First-principles data

Compound, Case, Functional, Remark, Result
the 180° domain wall on (110) in polar orthorhombic (Pca21) Hf0.5Zr0.5O2, "with the tetragonal pattern kept and the polar layers shifted by half a cell, cations ordered in planes that alternate along b", r2SCAN+rVV10, not checked against measurements; the cell's two walls differ, wall energy 396.1 mJ/m²; barrier for the whole wall to move one step (with oxygen staying in its cation tetrahedron) 27.4 mJ/m²; field that removes the barrier for the whole wall to move at 0 K (with oxygen staying in its cation tetrahedron) 1.7 MV/cm
180° domain wall on (100) in polar orthorhombic (Pca21) ZrO₂, with the tetragonal pattern reversed and the polar layers in register, PBEsol, not checked against measurements, wall energy 231.2 mJ/m²; barrier for the whole wall to move one step (with oxygen crossing the cation plane) 26.9 mJ/m²; change in polarization across the wall (with oxygen crossing the cation plane) 132.6 μC/cm²
180° domain wall on the (213̄0) plane in wurtzite GaN, "at +2% biaxial strain transverse to the polar axis, IDB* domain wall, kink-to-kink distance 2½ cells, step carried by the kinks already present", r2SCAN, not checked against measurements, wall energy 324.6 mJ/m²; barrier for the whole wall to move one step 180.1 mJ/m²; change in polarization across the wall 252.7 μC/cm²
180° domain wall on the (314̄0) plane in wurtzite AlN, "at -1% biaxial strain transverse to the polar axis, IDB* domain wall, kink-to-kink distance 3½ cells, step carried by the kinks already present", r2SCAN, not checked against measurements, wall energy 285.2 mJ/m²; barrier for the whole wall to move one step 163.4 mJ/m²; change in polarization across the wall 278.8 μC/cm²